Simulation summary

formula, space group, theory, net magnetization [Bohr magnetons per atom]
Np₃Tl₃GeS₈, R3̄m, r2SCAN+rVV10, 0.67
Na3Ce2ZrSe6, C2/m, r2SCAN+rVV10, 0.00